DFT results

pristine AlN (10-10) facet, surface Al atom (bonded to 3 N, and to Ru of the adsorbate; 0.2 Å below the adsorbate-free surface's top heavy atom; one of 2 alike) beside intact adsorbed RuCp2, coverage 1.08 per nm² by r2SCAN+rVV10 (remark: partly dissociated, with a bond stretched by over 18%) => smallest bond length d(Al–N) 1.81 Å, maximum bond distance r_max(Al–N) 1.84 Å, Al(surface)-Ru(adsorbate) bond distance 2.66 Å